Simulation summary

At the LC-ωPBE-D3(BJ)/SMD//B3LYP-D4 level, Ge-Ge scission by H2O(l) (Ge model cluster: Ge(GeH3)(OH)2-GeH3) (3 additional explicit water molecules, pure water, associative mechanism) (remark: this method missed its lab check; the change with temperature is unreliable; ωB97M-V's barriers for Ge and SiGe are far above those from measured etch rates) shows a common logarithm of the transition-state theory (TST) rate per bond per second in pure water at 80 °C of -10.8 and a common logarithm of the transition-state theory (TST) rate per bond per second in pure water at 160 °C of -8.1.

According to r2SCAN meta-GGA, Br hopping between interstitial positions in diamond (C) (path: the lowest for long-range travel, charge -1) (remark: depends on the cell's size; this method missed its lab check) has a minimum eigenvalue of ΔPij = Pij(saddle) − ⟨Pij(ground state)⟩, averaged over orientations, P being the elastic dipole tensor (positive for expansion) of -40.2 eV, an intermediate principal component of the activation elastic dipole, saddle point minus orientation-averaged ground state (positive if it expands the crystal) of 0.9 eV and a ΔP_max, largest principal elastic dipole of the transition state after subtracting the orientation-averaged ground-state dipole (positive for dilatation of the crystal) of 26.4 eV.